Simulation summary

Formula & Space group & System & Method & Ionization potential [eV] \\
\hline
HfZrO$_4$(100) slab & No. 65 & 10.3 Å film & PBE & 6.92 \\